DFT results

When unstrained ZnS (phase not stated) is measured, the static permittivity is 8.7 (polycrystal, static (0 Hz)).
Q: What does PBEsol give for 4H-zinc sulfide in #186 (+6.75% shear, axes [1-100] and [11-20])?
A: The static dielectric constant is 9.0.

Q: What does PBEsol give for Al2AsSbO8 in #65?
A: The static dielectric constant is 11.6.

Q: What does PBEsol give for Rb3CuI2 in #71?
A: The static dielectric constant is 6.3.

Q: What does PBEsol give for SrCa4CdSe6 in #12 ((010)-plane biaxial strain: -3.6%)?
A: The static dielectric constant is 16.6.

In the lab, LaLuO3 (perovskite, Pnma) shows a static permittivity of 22 (single crystal).
Task: estimate the r2SCAN+D3(BJ) result for LaLuO3 (lanthanum lutetium oxide) in #187.
Answer: static dielectric constant 13.2

Task: estimate the r2SCAN result for Li4TiSnO6 in #12.
Answer: static dielectric constant 18.7

Q: What does r2SCAN+D4 give for BSiPN4 in R3 (+4.5% biaxial strain in the (10-10) plane, other dimensions held)?
A: The static dielectric constant is 6.7.

Q: What does r2SCAN give for Ba4SSe3 in #166?
A: The static dielectric constant is 12.6.

Q: What does PBEsol give for BaCu2GeS4 in #152 (under 1 GPa) (remark: doubtful)?
A: The static dielectric constant is 11.5.

Task: estimate the PBEsol result for BaMgS2 in #62.
Answer: static dielectric constant 12.1

Q: What does PBEsol give for CsI2 in #12 (+2.25% shear, axes [010] and [100])?
A: The static dielectric constant is 10.9.

Q: What does PBEsol give for BeCu2Br4 in I-42m?
A: The static dielectric constant is 6.1.

Q: What does r2SCAN give for MgSeO4 (magnesium selenate) in #82 ((001)-plane biaxial strain: +1.5%)?
A: The static dielectric constant is 3.6.

Q: What does r2SCAN give for wolframite-type scandium tantalate in #13 (uniaxially strained by -2% along [100])?
A: The static dielectric constant is 22.2.

Task: estimate the PBEsol result for Ca4SeTe3 in #65 (uniaxially strained by +3% along [010]).
Answer: static dielectric constant 13.9

Task: estimate the r2SCAN result for K2RbBiF6 in #146 ((11-20)-plane biaxial strain: +2%).
Answer: static dielectric constant 6.0